DFT results

- intermetallic Ac3Cu3Bi4 [I-43d, No. 220]: r2SCAN calculated Eg 0.5 eV
- BaPbHf2(BO3)4 [R-3c, No. 167]: r2SCAN calculated Eg 4.8 eV
- NH4Al6(C3H6ON5)F20·H2O [P1, No. 1]: HSE06 calculated Eg 5.8 eV
- W2IrN (tungsten iridium nitride) [P-6m2, No. 187]: r2SCAN calculated Eg 0.0 eV
- intermetallic Rh4Be3Al [Im-3m, No. 229]: r2SCAN calculated Eg 0.0 eV
- PtZnSn [F-43m]: r2SCAN calculated Eg 0.0 eV
- La3CBr6 [P-1]: HSE06 calculated Eg 1.2 eV
- CuAlSi2P4 [I-42m, No. 121]: HSE06+D3 calculated Eg 1.3 eV
- CsGa6Sb7 [P21]: HSE06 calculated Eg 1.0 eV
- CdZnAsP [P2_12_12_1, No. 19]: HSE06 calculated Eg 0.9 eV
- MgGeF6 [R-3]: r2SCAN calculated Eg 7.2 eV
- InSi2P [Pmn21]: DD-r2SCANH with spin-orbit coupling calculated Eg 1.2 eV